First-principles data

DFT-r2SCAN predicts that polar orthorhombic HfO₂ doped with 6.25% La (cation-site basis) with both compensating (1.56%) and uncompensated (3.12%) vacancies on the O sites (stress-free, single Hf₃₀La₂O₆₁ special quasirandom structure, collective polarization reversal through the Pbcm intermediate with oxygen crossing the cation planes) (remark: the same calculation in r2SCAN+rVV10 missed its lab check; an electronic state is unsure; real films switch at far lower fields) has a forward intrinsic coercive field (maximum-slope estimate from the switching path) of 17.1 MV/cm and an intrinsic coercive field for backward switching, from the steepest slope of the energy path of 18.3 MV/cm.